one-shot HSE06 on r2SCAN+rVV10 orbitals and geometries predicts that an unsupported (10-10) nanosheet of 6 cation layers taken from the wurtzite polymorph of AlN (P6_3mc) (2 by 1 cell, each surface having taken up 2 HCl for every 31 Å²) (remark: not checked against measurements; sensitive to the arrangement of H; the k-mesh can miss a band edge) has an ionisation energy (mean of both faces) of 7.69 eV, an electron affinity (mean of both faces) of 3.15 eV and a calculated band gap (counting any surface states) of 4.5 eV.
one-shot HSE06 on r2SCAN+rVV10 orbitals and geometries predicts that a free-standing (110) slab of polar orthorhombic (Pca21) Hf0.5Zr0.5O2 with 8 cation layers (bare slab in a 2×1 supercell, with c as the polar axis and Hf planes alternating with Zr planes) (remark: not checked against measurements; the k-mesh can miss a band edge) has an ionisation energy (mean of both faces) of 6.59 eV, an electron affinity (mean of both faces) of 1.37 eV and a calculated band gap (counting any surface states) of 5.2 eV.